We ran DFT-r2SCAN on Ba2O8OsU in P-1 and found that its electric field gradient (EFG) V_zz at osmium nuclei is 9.66 ×10²¹ V/m² and its electric field gradient asymmetry η at the osmium nucleus is 0.73. We ran DFT-r2SCAN on AuCaSb in P6_3/mmc and found that its electric field gradient (EFG) V_zz at gold nuclei is 35.3 ×10²¹ V/m² and its electric field gradient asymmetry η at the gold nucleus is 0.00. When Al2Ir3Nb in P4/mmm is calculated with DFT-r2SCAN, the electric field gradient (EFG) V_zz at niobium nuclei is -0.33 ×10²¹ V/m², the Nb quadrupolar coupling magnitude is 2.56 MHz and the highest-frequency Nb NQR line is 0.427 MHz. We ran r2SCAN+U on CoFeO6Y2 in C2/m and found that its electric field gradient (EFG) V_zz at iron nuclei is -1.43 ×10²¹ V/m² and its electric field gradient asymmetry η at the iron nucleus is 0.79. We ran DFT-r2SCAN on AuLa2Sn3 in Fmmm and found that its electric field gradient (EFG) V_zz at gold nuclei is 8.33 ×10²¹ V/m², its electric field gradient asymmetry η at the gold nucleus is 0.34, its Au quadrupolar coupling magnitude is 110 MHz and its highest-frequency Au NQR line is 56.1 MHz. When irarsite (AsIrS) in P2_13 is calculated with DFT-r2SCAN, the electric field gradient (EFG) V_zz at iridium nuclei is -5.72 ×10²¹ V/m², the electric field gradient asymmetry η at the iridium nucleus is 0.00, the Ir quadrupolar coupling magnitude is 113 MHz and the highest-frequency Ir NQR line is 56.4 MHz. When Ge2In6Ir in P-62m is calculated with DFT-r2SCAN, the electric field gradient (EFG) V_zz at iridium nuclei is 7.84 ×10²¹ V/m², the electric field gradient asymmetry η at the iridium nucleus is 0.00, the Ir quadrupolar coupling magnitude is 155 MHz and the highest-frequency Ir NQR line is 77.3 MHz. When Hg2TaF6 in Cmmm is calculated with r2SCAN+rVV10, the electric field gradient (EFG) V_zz at mercury nuclei is -24.0 ×10²¹ V/m², the electric field gradient asymmetry η at the mercury nucleus is 0.00, the Hg quadrupolar coupling magnitude is 225 MHz, the highest-frequency Hg NQR line is 112 MHz and the electric field gradient asymmetry η at the tantalum nucleus is 0.01. When Cs2F6Os in I4/mmm is calculated with DFT-r2SCAN, the electric field gradient (EFG) V_zz at osmium nuclei is 37.7 ×10²¹ V/m² and the electric field gradient asymmetry η at the osmium nucleus is 0.00. When Al3Ir2Mg in Cmmm is calculated with DFT-r2SCAN, the electric field gradient (EFG) V_zz at iridium nuclei is -19.1 ×10²¹ V/m² and the electric field gradient asymmetry η at the iridium nucleus is 0.24. We ran DFT-r2SCAN on Ca2Ge3NbPt4 in P-4m2 and found that its electric field gradient (EFG) V_zz at niobium nuclei is 0.26 ×10²¹ V/m². When Mn2NbPt in P4/mmm is calculated with DFT-r2SCAN, the electric field gradient (EFG) V_zz at platinum nuclei is 14.1 ×10²¹ V/m² and the electric field gradient asymmetry η at the platinum nucleus is 0.00.